{"formula": "reaction HI* → H* + I* on Ru(0001) precovered with 1.3 PhEt per nm²", "case": "1.59 nm² cell, PhEt: ethylbenzene", "xc": "harmonic transition-state theory on RPBE//rev-vdW-DF2", "remark": "any barrier to entering the layer is left out", "log10(sr) at 300 °C, with sr the reactive sticking coefficient without blocking by the layer": -4.0}
{"formula": "reaction MoHCp(CO)3* → MoH(CO)3* + (Cp)* on Mo(110) precovered with 11.4 O per nm²", "case": "1.75 nm² cell", "xc": "harmonic transition-state theory on optB88-vdW//rev-vdW-DF2", "remark": "the same calculation in rev-vdW-DF2 missed its lab check on clean surfaces' barriers; the layer has a lower arrangement that the search missed; the barrier may be far too high, as the path may not begin at the reactant's lowest pose; the layer rearranges into a higher form than its reference, and a lower one may exist; DFT didn't follow the whole path; may be too fast, as any rise to the separated fragments isn't counted", "log10(sr) at 300 °C, with sr the reactive sticking coefficient without blocking by the layer": -17.7}
{"formula": "reaction Rh(cod)(Cp)* → Rh(cod)* + (Cp)* on Rh(211) precovered with 1.1 (Cp) per nm²", "case": "1.78 nm² cell, cod: 1,5-cyclooctadiene", "xc": "harmonic transition-state theory on optB88-vdW//rev-vdW-DF2", "remark": "the same calculation in rev-vdW-DF2 missed its lab check on clean surfaces' barriers; may be too fast, as any rise to the separated fragments isn't counted", "log10(sr) at 300 °C, with sr the reactive sticking coefficient without blocking by the layer": 0.0}
{"formula": "HCOOH* → COOH* + H* step on an Ir(111) slab with 2.5 Me-amd per nm² already adsorbed", "case": "1.61 nm² cell, Me-amd: N,N'-dimethylacetamidinate", "xc": "harmonic transition-state theory on rev-vdW-DF2", "remark": "this method missed its lab check on clean surfaces' barriers; any barrier to entering the layer is left out", "log10(sr) at 300 °C, with sr the reactive sticking coefficient without blocking by the layer": -2.2}